r2SCAN gives Ge2SiCN4O2 in #1 a hole mass (harmonic mean over directions) of 1.633 m_e.
TASK gives Cd6S5Se in #156 a hole mass (harmonic mean over directions) of 0.533 m_e.
PBEsol predicts that YInAlN3 in P3m1 (-1% biaxial strain in the (0001) plane) has a hole mass (harmonic mean over directions) of 0.671 m_e, an energy relative to the unstrained cell of 3.338 meV/atom and a mean in-plane stress, positive in tension of -4.390 GPa.
PBEsol predicts that an isolated sheet of bismuth sulfide (Bi2S3) (remark: doubtful: two programs disagree under PBEsol) has a hole mass (harmonic mean over directions) of 0.600 m_e.
r2SCAN gives K2S2O4ClF in #6 (-3% strain along [100], no Poisson relaxation) (remark: doubtful) a hole mass (harmonic mean over directions) of 0.526 m_e.
PBEsol gives MgCd5S6 in #157 (+3% strain along [0001], no Poisson relaxation) a hole mass (harmonic mean over directions) of 0.392 m_e, an energy relative to the unstrained cell of 5.769 meV/atom and a uniaxial stress, positive in tension of 2.773 GPa.
r2SCAN gives KTlBr2 in #164 a hole mass (harmonic mean over directions) of 1.149 m_e, a shear modulus (Hill average) of 6.84 GPa, a Young's modulus (Hill average) of 18.16 GPa, an elastic constant C11 of 22.16 GPa and an elastic constant C12 of 14.35 GPa.
rVV10 predicts that MgCdPb2O4 in I4mm (-0.8% biaxial strain in the (001) plane) (remark: doubtful: the gap is so narrow that the bands may be inverted) has a hole mass (harmonic mean over directions) of 1.187 m_e.
PBE gives Rb3Au3Sb2 in #166 a hole mass (harmonic mean over directions) of 0.479 m_e.
PBEsol predicts that BaCaTi2O6 in #123 (ε_biax = +1.5% in the (001) plane) (remark: doubtful) has a hole mass (harmonic mean over directions) of 1.148 m_e.
PBEsol gives an isolated sheet of Hf2ZrS2Se4 (+0.75% in-plane uniaxial strain perpendicular to the shortest lattice vector) a hole mass (harmonic mean over directions) of 0.190 m_e, an energy relative to the unstrained cell of 0.473 meV/atom and a uniaxial stress, positive in tension of 0.514 N/m.
PBEsol gives In2Al2AsSb3 in #25 (ε_biax = -0.8% in the (100) plane) a hole mass (harmonic mean over directions) of 0.090 m_e, an energy relative to the unstrained cell of 1.209 meV/atom and a mean in-plane stress, positive in tension of -0.802 GPa.
GFN1-xTB (tight binding) gives WMoS2Se2 in #156 (under biaxial strain of +1% in the (0001) plane, other dimensions fixed) a hole mass (harmonic mean over directions) of 0.641 m_e, an energy relative to the unstrained cell of 2.226 meV/atom and a mean in-plane stress, positive in tension of 1.916 GPa.
r2SCAN gives Cu2GaAlO4 in #164 (remark: doubtful) a hole mass (harmonic mean over directions) of 4.034 m_e.
LAK gives SrTiO3 in R3m (remark: doubtful) a hole mass (harmonic mean over directions) of 1.187 m_e.
revPBE predicts that Al3PAs2 in #44 has a hole mass (harmonic mean over directions) of 0.284 m_e.
PBE predicts that Y2GeSiO7 in #8 (ε_biax = +0.75% in the (010) plane) (remark: doubtful) has a hole mass (harmonic mean over directions) of 2.977 m_e.
PBEsol gives chromia (Cr2O3) in #167 (remark: doubtful) a hole mass (harmonic mean over directions) of 2.485 m_e.
PBEsol predicts that SnSiO4 in #82 (remark: doubtful) has a hole mass (harmonic mean over directions) of 4.486 m_e.
PBEsol gives SnGeSi4N8 in #6 a hole mass (harmonic mean over directions) of 1.191 m_e, a shear modulus (Hill average) of 81.83 GPa, a Young's modulus (Hill average) of 215.8 GPa, a Poisson's ratio (Hill average) of 0.319 and a Vickers hardness (empirical estimate) of 12.36 GPa.
PBEsol gives 14H-SiC in P3m1 (-1.5% biaxial strain in the (10-10) plane) a hole mass (harmonic mean over directions) of 0.704 m_e, an energy relative to the unstrained cell of 8.879 meV/atom and a mean in-plane stress, positive in tension of -8.596 GPa. In the lab, unstrained SiC (4H, P63mc) shows a hole mass of 1 m_e (density-of-states).
PBEsol gives Y6ScInN8 in #166 a hole mass (harmonic mean over directions) of 0.629 m_e.
PBE+D3(BJ) gives In2SeS in #164 (ε_biax = +1% in the (0001) plane) a hole mass (harmonic mean over directions) of 0.147 m_e, an energy relative to the unstrained cell of 1.049 meV/atom and a mean in-plane stress, positive in tension of 0.792 GPa.
PBEsol predicts that CsCuMoS4 in #216 (remark: doubtful) has a hole mass (harmonic mean over directions) of 6.106 m_e.